First-principles data

- O monovacancy close to the am-SiO₂/beta-Ga₂O₃(2̄01) heterointerface, 5.1 Å into the amorphous SiO2 from interface 1, total charge 0, reaction: Si-Si + HF → Si-F + H-Si: RPBE (remark: one path at one site in one model; an end point may not be fully relaxed; not checked against measurements) forward barrier height 1.07 eV, reverse barrier 2.57 eV, reaction energy ΔE_r (E_FS − E_IS) -1.50 eV
- Si dangling bond (three C back bonds) near the interface of SiO₂ with the polar faces of 4H-SiC, 0.8 Å into the 4H-SiC from interface 1, the Si face, (0001), of 4H-SiC against SiO2, total charge 0, reaction: Si-F → bare Si + F in a nearby bond: RPBE (remark: one path at one site in one model; the bonds that change differ from those named; not checked against measurements) forward barrier height 1.57 eV, reverse barrier 0.27 eV, reaction energy ΔE_r (E_FS − E_IS) 1.29 eV
- O vacancy near the interface of SiO₂ on relaxed Si₀.₂₅Ge₀.₇₅(001), 0.1 Å into the Si0.25Ge0.75 from interface 1, total charge 0, reaction: Si-Si + HF → Si-F + H-Si: HISS (remark: one path at one site in one model; an end point may not be fully relaxed; not checked against measurements) forward barrier height 2.03 eV, reverse barrier 2.04 eV, reaction energy ΔE_r (E_FS − E_IS) -0.01 eV
- an O vacancy near the interface of amorphous HfO2 on amorphous SiO2 (model 2), 1.2 Å into the amorphous SiO2 from interface 1, total charge 0, reaction: Si-Si + HF → Si-F + H-Si: RPBE (remark: one path at one site in one model; an end point may not be fully relaxed; may include a change elsewhere in the stack; the reactants have a lower arrangement; not checked against measurements) forward barrier height 1.72 eV
- near-interface O dangling bond (one Ge back-bond) in the GeO₂/Ge(110) system, 1.8 Å into the amorphous GeO2 from interface 1, total charge 0, reaction: O-H → bare O + H in a nearby bond: HISS (remark: one path at one site in one model; not checked against measurements) forward barrier height 3.34 eV
- undercoordinated As atom with a dangling bond and back bonds to two Ga and one In near the interface between Al₂O₃ and (110) In₀.₅Ga₀.₅As, 1.1 Å into the In0.5Ga0.5As from interface 2, the lower (110) face of In0.5Ga0.5As against Al2O3, total charge -1, reaction: As-H + H in a bond of the channel → bare As + H2: HISS (remark: one path at one site in one model; the bonds that change differ from those named; the reactants have a lower arrangement; not checked against measurements) forward barrier height 0.71 eV
- V_O near the SiO₂/Ge(001) interface, 0.5 Å into the amorphous SiO2 from interface 1, total charge 0, reaction: Si-Ge + H2O → Si-OH + H-Ge: RPBE (remark: one path at one site in one model; may include a change elsewhere in the stack; more than one step, with one saddle converged; not checked against measurements) forward barrier height 1.45 eV, reverse barrier 1.14 eV
- an O vacancy near the interface of SiO2 on Si(001), 0.1 Å into the Si from interface 1, total charge 0, reaction: Si-Si + HF → Si-F + H-Si: HISS (remark: one path at one site in one model; not checked against measurements) forward barrier height 1.67 eV, reverse barrier 2.24 eV, reaction energy ΔE_r (E_FS − E_IS) -0.57 eV
- O vacancy near the SiO₂/Si₀.₇₅Ge₀.₂₅(001) interface, with Si₀.₇₅Ge₀.₂₅ strained to Si, 5.7 Å into the amorphous SiO2 from interface 1, total charge 0, reaction: Si-Si + HF → Si-F + H-Si: r2SCAN+rVV10 (remark: one path at one site in one model; the reactants have a lower arrangement; not checked against measurements) forward barrier height 1.23 eV, reaction energy ΔE_r (E_FS − E_IS) -2.49 eV
- undercoordinated N atom with a dangling bond and back bonds to two Ga and one Al near the interface between Al₂O₃ and (0001) Al₀.₂₅Ga₀.₇₅N, 1.1 Å into the Al0.25Ga0.75N from interface 2, the N face, (000-1), of Al0.25Ga0.75N against Al2O3, total charge 0, reaction: N-H → bare N + H on a nearby anion: hybrid DFT (HSE06) (remark: one path at one site in one model; not checked against measurements) forward barrier height 2.15 eV, reverse barrier 0.06 eV, reaction energy ΔE_r (E_FS − E_IS) 2.09 eV
- an O vacancy near the interface of HfO2/SiO2 on Si0.75Ge0.25(001) strained to Si, 0.3 Å into the Si0.75Ge0.25 from interface 1, the upper (001) face of Si0.75Ge0.25 against SiO2, total charge 0, reaction: Si-Si + H2S → Si-SH + H-Si: r2SCAN+rVV10 (remark: one path at one site in one model; an end point may not be fully relaxed; more than one step, with one saddle converged; not checked against measurements) forward barrier height 1.67 eV
- Ga dangling bond back-bonded to three As atoms near the HfO₂/GaAs(110) interface, 1.0 Å into the GaAs from interface 1, the upper (110) face of GaAs against HfO2, total charge 0, reaction: Ga-H → bare Ga + H in a nearby bond: RPBE (remark: one path at one site in one model; the bonds that change differ from those named; not checked against measurements) forward barrier height 1.58 eV, reverse barrier 0.62 eV, reaction energy ΔE_r (E_FS − E_IS) 0.97 eV
- V_O near the interfaces of SiO₂ on polar-terminated GaN, 3.0 Å into the amorphous SiO2 from interface 1, the Ga face, (0001), of GaN against SiO2, total charge 0, reaction: among the atoms of Si-Si + a free H atom, a step that breaks Ga-O and forms Si-H: LC-ωPBE (remark: one path at one site in one model; a more direct path may be much lower; the start was held apart, and is no minimum; a doubtful saddle; no saddle lies above both ends; not checked against measurements) forward barrier height 0.00 eV
- an O vacancy near the interface of amorphous Al2O3 on monolayer MoS2, 2.1 Å into the amorphous Al2O3 from interface 1, total charge 0, reaction: the O vacancy + H2 → 2 H on its cations: HISS (remark: one path at one site in one model; may include a change elsewhere in the stack; not checked against measurements) forward barrier height 0.64 eV, reverse barrier 1.76 eV, reaction energy ΔE_r (E_FS − E_IS) -1.12 eV
- In dangling bond with two P and one O back bonds near the interface between Al₂O₃ and In-terminated InP(001), 0.4 Å into the InP from interface 2, the lower cation-terminated (001) face of InP against Al2O3, total charge +1, reaction: In-H + H in a bond of the channel → bare In + H2: hybrid DFT (HSE06) (remark: one path at one site in one model; the bonds that change differ from those named; the reactants have a lower arrangement; not checked against measurements) forward barrier height 0.70 eV
- C_3≡C• dangling bond near the interface of SiO₂ on diamond(111), 0.7 Å into the diamond from interface 1, total charge 0, reaction: C• + H2 → C-H + H: LC-ωPBE (remark: one path at one site in one model; not checked against measurements) forward barrier height 0.62 eV, reverse barrier 0.72 eV, reaction energy ΔE_r (E_FS − E_IS) -0.10 eV
- Si3≡Si• dangling bond near the Al₂O₃/Si(001) interface, 0.9 Å into the Si from interface 1, the upper (001) face of Si against Al2O3, total charge 0, reaction: Si-H → bare Si + H on a nearby anion: DFT (r2SCAN) (remark: one path at one site in one model; the same calculation in HSE06 missed its lab check) forward barrier height 0.68 eV, reverse barrier 0.57 eV, reaction energy ΔE_r (E_FS − E_IS) 0.11 eV
- an O vacancy near the interface of amorphous ZrO2 on amorphous Al2O3, 1.9 Å into the amorphous Al2O3 from interface 1, total charge 0, reaction: the O vacancy + H2 → 2 H on its cations: hybrid DFT (HSE06) (remark: one path at one site in one model; not checked against measurements) forward barrier height 1.21 eV, reverse barrier 2.40 eV, reaction energy ΔE_r (E_FS − E_IS) -1.19 eV
- near-interface N dangling bond back-bonded to three Ga atoms in HfO₂/GaN(0001), 1.1 Å into the GaN from interface 2, the N face, (000-1), of GaN against HfO2, total charge +1, reaction: N-H + H on an anion → bare N + H2: hybrid DFT (HSE06) (remark: one path at one site in one model; the bonds that change differ from those named; may include a change elsewhere in the stack; more than one step, with one saddle converged; a lower spin state wasn't relaxed; not checked against measurements) forward barrier height 5.63 eV
- O vacancy near the interface of a-HfO₂ on ML WS₂, 6.1 Å into the amorphous HfO2 from interface 1, total charge 0, reaction: the O vacancy + H2 → 2 H on its cations: HSE06+D3(BJ) (remark: one path at one site in one model; the H2 is bound to the site; not checked against measurements) forward barrier height 0.12 eV, reverse barrier 1.67 eV, reaction energy ΔE_r (E_FS − E_IS) -1.56 eV
- O vacancy near the interface of HfO2/SiO2 on Si(001) (model 2), 2.6 Å into the amorphous SiO2 from interface 1, the upper (001) face of Si against SiO2, total charge 0, reaction: Si-Si + H2O → Si-OH + H-Si: r2SCAN+rVV10 (remark: one path at one site in one model; may include a change elsewhere in the stack; not checked against measurements) forward barrier height 0.95 eV, reverse barrier 3.45 eV, reaction energy ΔE_r (E_FS − E_IS) -2.51 eV
- a Si dangling bond (backed by three N) near the interface of Si3N4 on the polar faces of Al0.25Ga0.75N, 5.1 Å into the amorphous Si3N4 from interface 2, the N face, (000-1), of Al0.25Ga0.75N against Si3N4, total charge 0, reaction: among the atoms of Si-H + NH3, a step that breaks Si-H, Si-H and N-H and forms Si-H, Si-H and H-N: RPBE (remark: one path at one site in one model; a more direct path may be much lower; not checked against measurements) forward barrier height 1.95 eV, reverse barrier 1.95 eV
- a regular Al-Sn bond near the interface of amorphous Al2O3 on SnO(001), 0.7 Å into the SnO from interface 1, total charge 0, reaction: Al-Sn + HF → Al-F + H-Sn: HSE06+D3(BJ) (remark: one path at one site in one model; may include a change elsewhere in the stack; more than one step, with one saddle converged; not checked against measurements) forward barrier height 1.59 eV
- silicon dangling bond backed by two Si and one Ge near the interface of SiO₂ on Si₀.₅Ge₀.₅(001) biaxially strained to Si, 0.8 Å into the Si0.5Ge0.5 from interface 2, total charge +1, reaction: Si-H + H in a bond of the channel → bare Si + H2: hybrid DFT (HSE06) (remark: one path at one site in one model; the H2 is bound to the site; the reactants have a lower arrangement; this method missed its lab check) forward barrier height 0.81 eV, reaction energy ΔE_r (E_FS − E_IS) 0.46 eV